Computed values

[MACE-MPA-0 (machine-learned potential)] HgBeZn₂S₂Se₂ in P2, monoclinic: bulk modulus = 60 GPa
[DFT-PBEsol] AuNi2Si in I4/mcm: bulk modulus = 188 GPa
[PET-MAD-S 1.6 (machine-learned potential)] Al₄AuCu in I422, tetragonal: bulk modulus = 117 GPa
[EAM (force field)] ordered W₀.₃₇₅Mo₀.₆₂₅ in C2, monoclinic: bulk modulus = 299 GPa
[DFT-PBEsol] Rb2LiIrBr6 in P-3m1: bulk modulus = 12 GPa
[DFT-PBEsol] ordered Mg₀.₂Cd₀.₈O in I-4, tetragonal: bulk modulus = 108 GPa
[DFT-PBEsol] CsLuCdBr₆ in P312, trigonal: bulk modulus = 13 GPa
[rVV10] NbReSeTe₃ in P3m1, trigonal: bulk modulus = 40 GPa